{"formula": "InGaZnO4 (amorphous, low density, 4.75 g/cm³)", "case": "O atom (neighbours Ga at 1.83 Å (which has 4 O), Zn at 2.00 Å (4 O), In at 2.08 Å (5 O)), defect-free quenched configuration #1, spectral broadening 1 eV, measured ZnO peak used as the energy calibration standard", "xc": "r2SCAN with a full core hole", "remark": "such values missed their lab check; a learned potential made the glass", "oxygen K-edge photoabsorption onset (defined by σ reaching 0.25 Mb) [eV]": 531.39, "O K-edge XAS centroid (528–548 eV) [eV]": 538.61, "O K-edge XANES peak energy (peak 1 of 3) [eV]": 534.9, "energy of the 2nd of 3 peaks in the O K-edge XANES [eV]": 540.8, "O K-edge XANES peak position (peak 3 of 3) [eV]": 546.4}